We ran r2SCAN on tin dissolved at low concentration in β-ZrSi (Cmcm) and found that its heat of solution of Sn is 0.41 eV, its heat of solution of Sn at saturation is 0.95 eV and its change of volume by one atom of Sn is 10.6 Å³. When tin dissolved at low concentration in MgSi$_{23}$ (Pm-3n) is calculated with r2SCAN, the heat of solution of Sn is 0.34 eV, the heat of solution of Sn at saturation is 0.51 eV and the change of volume by one atom of Sn is 15.0 Å³. We ran r2SCAN on a dilute Sn solute in WMo (Fd-3m) and found that its heat of solution of Sn is 1.25 eV, its heat of solution of Sn at saturation is 1.25 eV and its change of volume by one atom of Sn is 3.6 Å³. We ran r2SCAN on a dilute Sn solute in FeCo3B4 (Pm) and found that its heat of solution of Sn is 4.32 eV, its heat of solution of Sn at saturation is 4.32 eV and its change of volume by one atom of Sn is 9.3 Å³. We ran r2SCAN on a dilute Sn solute in ZrTa2N (P4/nmm) and found that its heat of solution of Sn is 0.34 eV, its heat of solution of Sn at saturation is 1.22 eV and its change of volume by one atom of Sn is 2.7 Å³. We ran r2SCAN on tin dissolved at low concentration in Ti$_{4}$CN$_{3}$ (Pm-3m) and found that its heat of solution of Sn is 4.42 eV, its heat of solution of Sn at saturation is 4.42 eV and its change of volume by one atom of Sn is 6.5 Å³.